First-principles data

Pb5SnSe3Te3 (#8), neutral Sn on the Te site (site 1 of 3), vs. pure elements, 36 atoms/cell by LDA (remark: doubtful: it includes the strain energy of another functional's geometry) -> E_f 1.96 eV
MgMnAu14 (P4/mmm), neutral Au vacancy (site 2 of 5), 32-atom cell, from the pure elements by PBEsol -> E_f 0.51 eV